formula & system & method & result \\
\hline
fourth intermediate in the aqueous cleavage of the Si-N bond of Si(NHSiH3)(NH2)2-NHSiH3 (a cluster model of silicon nitride) by H2F3⁻ & 3 further explicit waters, etchant at 1 mol/L, associative path; at this point: adduct & ωB97M-V/SMD//B3LYP-D4 & Si-N Wiberg bond order (bond to the leaving group) 0.50; intrinsic atomic orbital charge on the central Si 1.80 e; intrinsic atomic orbital charge on the leaving N -0.98 e \\
seventh transition state in the aqueous cleavage of the Si-N bond of SiF3-NHSi(OH)3 (a cluster model of silicon nitride) by water (helped by H3PO4) & 3 further explicit waters, etchant at 1 mol/L, associative path; at this point: Si-N breaks & ωB97M-V/SMD//B3LYP-D4 & Si-N Wiberg bond order (bond to the leaving group) 0.16; intrinsic atomic orbital charge on the central Si 2.08 e; intrinsic atomic orbital charge on the leaving N -1.02 e \\
the second intermediate in the aqueous cleavage of the Si-N bond of SiF3-NHSiF3 (a cluster model of silicon nitride) by H3PO4 & 3 further explicit waters, etchant at 1 mol/L, associative path; at this point: adduct & ωB97M-V/SMD//B3LYP-D4 & Si-N Wiberg bond order (bond to the leaving group) 0.62; intrinsic atomic orbital charge on the central Si 1.93 e; intrinsic atomic orbital charge on the leaving N -1.23 e \\
the intermediate in the aqueous cleavage of the Si-N bond of Si(NHSiH3)2(NH2)-NH2 (a cluster model of silicon nitride) by H2F3⁻ & 3 further explicit waters, etchant at 1 mol/L, associative path; at this point: adduct & ωB97M-V/SMD//B3LYP-D4 & Si-N Wiberg bond order (bond to the leaving group) 0.43; intrinsic atomic orbital charge on the central Si 1.75 e; intrinsic atomic orbital charge on the leaving N -0.77 e; Si-F Wiberg bond order (new bond) 0.45 \\
third intermediate in the aqueous cleavage of the Si-N bond of SiF2-NH in the ring SiF2NH(SiH2NH) (a cluster model of silicon nitride) by water (helped by H3PO4) & 3 further explicit waters, etchant at 1 mol/L, associative path; at this point: adduct & ωB97M-V/SMD//B3LYP-D4 & Si-N Wiberg bond order (bond to the leaving group) 0.66; intrinsic atomic orbital charge on the central Si 1.85 e; intrinsic atomic orbital charge on the leaving N -1.20 e \\
the first transition state in the aqueous cleavage of the Si-N bond of Si(NHSiH3)(NH2)2-NH2 (a cluster model of silicon nitride) by HF2⁻ with NH4⁺ & 3 further explicit waters, etchant at 1 mol/L, its parts already together, associative path; at this point: Si-F forms & ωB97M-V/SMD//B3LYP-D4 & Si-N Wiberg bond order (bond to the leaving group) 0.54; intrinsic atomic orbital charge on the central Si 1.75 e; intrinsic atomic orbital charge on the leaving N -0.78 e; Si-F Wiberg bond order (forming bond) 0.13 \\
third transition state in the aqueous cleavage of the Si-N bond of Si(NHSiH3)2(NH2)-NHSiH3 (a cluster model of silicon nitride) by F⁻ with NH4⁺ & 3 further explicit waters, etchant at 1 mol/L, its parts already together, associative path; at this point: H transfer & ωB97M-V/SMD//B3LYP-D4 & Si-N Wiberg bond order (bond to the leaving group) 0.52; intrinsic atomic orbital charge on the central Si 1.72 e; intrinsic atomic orbital charge on the leaving N -1.06 e \\
the first transition state in the aqueous cleavage of the Si-N bond of Si(NH2)(OH)2-N(SiH3)2 (a cluster model of silicon nitride) by HF with HCl & 3 further explicit waters, etchant at 1 mol/L, its parts already together, associative path; at this point: Si-F forms & ωB97M-V/SMD//B3LYP-D4 & Si-N Wiberg bond order (bond to the leaving group) 0.77; intrinsic atomic orbital charge on the central Si 1.86 e; intrinsic atomic orbital charge on the leaving N -1.34 e; Si-F Wiberg bond order (forming bond) 0.12 \\